{"formula": "ordered In0.25Al0.75As", "sg": "P-43m, No. 215", "case": "Ge on the Al site (GeAl), chemically ordered alloy", "xc": "DFT (r2SCAN)", "remark": "this charge state isn't settled", "d_min(Ge–As), q = 0 [angstrom]": 2.55, "germanium displacement from the lattice site in the 0 charge state [angstrom]": 0.00, "d_min(Ge–As), q = -1 [angstrom]": 2.63, "germanium displacement from the lattice site in the -1 charge state [angstrom]": 0.02}